Al3InO6 (space group R-3, no. 148) by PBE => mean electron effective mass 0.35 electron masses
SbScS2Te (space group Imm2) by PBE => hole mass (harmonic mean over directions) 0.759 m_e
ScGa2AlO6 (space group R3) by WC => mean electron effective mass 0.37 electron masses
wurtzite mercury telluride (space group P63mc, no. 186), started as Cmc21 by B3LYP => calculated band gap 0.50 eV [experiment: HgTe (zincblende, F-43m): band gap 0.0 eV (298 K, zero-gap, direct)]